When PtAgCu$_2$ (P4/mmm) is calculated with EV93, the electronic density of states near the Fermi level (within about 0.4 eV) is 0.405 states/eV per atom.